DFT results

Measurements on Al (Fm-3m) find a mean surface energy of 1.08 J/m² (at the melting point). RPBE+D3 predicts that the (1 1 1) face of fcc Al (11.5 Å film) has a surface energy of 1.09 J/m².

GGA-PBEsol predicts that the (0 0 1) face of alpha-ZrSi (No. 62) (7.9 Å film) has a surface energy of 2.53 J/m².

GGA-PBEsol gives the (1 1 0) face of LaNiSi (No. 109) (5.8 Å film) (remark: doubtful: it includes the strain energy of another functional's geometry) a surface energy of 1.35 J/m².

r²SCAN+D4 predicts that the (11$\bar{2}$0) face of InGaAs$_2$ (No. 156) (8.4 Å film) (remark: doubtful: it includes the strain energy of another functional's geometry) has a surface energy of 0.59 J/m².

SevenNet-0 (machine-learned potential) gives the (1 0 0) face of ZrTiO$_4$ (No. 51) (5.8 Å film) a surface energy of 0.65 J/m².

GGA-PBE gives the (100) surface of HfTi5N6 (C2/m) (13.5 Å film) (remark: doubtful: it includes the strain energy of another functional's geometry) a surface energy of 2.82 J/m².

rev-vdW-DF2 predicts that the (010) surface of Ge5C3 (Cm) (5.0 Å film) (remark: doubtful: it includes the strain energy of another functional's geometry) has a surface energy of 0.42 J/m².

optB86b-vdW predicts that the (0 0 1) face of Ta$_3$Ge$_4$Si$_2$ (No. 5) (13.4 Å film) (remark: doubtful: it includes the strain energy of another functional's geometry) has a surface energy of 2.29 J/m².